First-principles data

Q: What does RS-DDH give for monoclinic CaMg4O6Sr (space group No. 5)?
A: The calculated E_gap is 6.40 eV.

Task: estimate the HSE result for a two-dimensional crystal of triclinic F12NiTa2 (space group No. 2) (1 layer thick).
Answer: calculated E_gap 6.37 eV

Q: What does r²SCAN give for a gallium substitutional on aluminum (Ga_Al) in cubic AlInZr6 (space group No. 200) (substituted fraction x = 1/4)?
A: The cell parameter a is 5.589 Å, the average distance from the impurity site to the 12 nearest atoms is 3.112 Å and the relative change in volume per atom is -0.267 %.

Task: estimate the r²SCAN result for orthorhombic Mo10Nb3TaTi2 (space group No. 47).
Answer: ρ 9.725 g/cm³, average distance from each atom to its closest neighbor 2.758 Å, cell parameter a 6.369 Å, b 6.371 Å, unit cell dimension c 6.375 Å and mean separation ⟨d⟩ between tantalum and its 8 closest neighbors 2.761 Å

Task: estimate the HSE06+D3(BJ) result for monoclinic O2Se3TeZr3 (space group No. 8).
Answer: calculated E_gap 0.00 eV

Q: What does r²SCAN give for Ge substituting for As (6-fold site) in BaAs2O6 (space group C2/c) (1 in 8)?
A: The total spin moment per cell is 1 Bohr magnetons and the largest local spin magnetic moment μ_spin is 0.131 Bohr magnetons.

Q: What does TASK give for Hf substituting for Lu in NaLuRuH6 (space group F-43m) (1 in 4) (remark: doubtful: the moment doesn't fit the electron count, so bands are partly filled on this k-mesh)?
A: The total spin moment per cell is 0.556 Bohr magnetons and the largest local spin magnetic moment μ_spin is 0.080 Bohr magnetons.

Task: estimate the r2SCAN-L result for YRhBi2 (space group P4/nmm).
Answer: calculated E_gap 0.00 eV

Q: What does HSE give for orthorhombic CuGaZn3 (110) (space group No. 63) (8.1 Å thick film)?
A: The calculated E_gap is 0.00 eV.

Task: estimate the r2SCAN+D3(BJ)-ATM+SOC result for rhombohedral AuCu5Sn6 (space group No. 148).
Answer: average DOS within approximately ±0.4 eV of the Fermi level 0.323 states/eV per atom

Q: What does r2SCAN+SOC give for the (100) surface of Nb2Si (space group I4/mcm) (9.2 Å film)?
A: The calculated E_gap is 0.00 eV.

Q: What does r²SCAN give for a neutral chromium-on-zinc antisite (Cr_Zn) in tetragonal CrRu2Zn (space group No. 123) (32-atom simulation cell)?
A: The average DOS within approximately ±0.4 eV of the Fermi level is 0.827 states/eV per atom, the spin polarization around the Fermi energy is 54.13 %, the total spin moment per cell is 9.869 Bohr magnetons and the largest local spin magnetic moment μ_spin is 1.980 Bohr magnetons.

Task: estimate the MGGAC result for monoclinic CuMgY (space group No. 12).
Answer: average DOS within approximately ±0.4 eV of the Fermi level 0.655 states/eV per atom

Task: estimate the MACE-MPA-0 (machine-learned potential) result for monoclinic Al2GaP2Sb (010) (space group No. 8) (4.0 Å thick film).
Answer: surface energy per unit area 0.55 J/m^2

Task: estimate the HSE result for a germanium substitutional on gallium (Ge_Ga) in tetragonal GaPdY2 (space group No. 123) (substituted fraction x = 1/8).
Answer: energy of substitution -0.31 eV

Q: What does HSE give for a film, in (10-11) orientation, of Cr6Ta7 (thickness ≈ 8 Å)?
A: The average DOS within approximately ±0.2 eV of the Fermi level is 0.699 states/eV per atom.